First-principles data

Cs2PbF6 [No. 225] / r²SCAN (remark: doubtful) / directionally averaged hole effective mass (harmonic mean): 6.059 m_e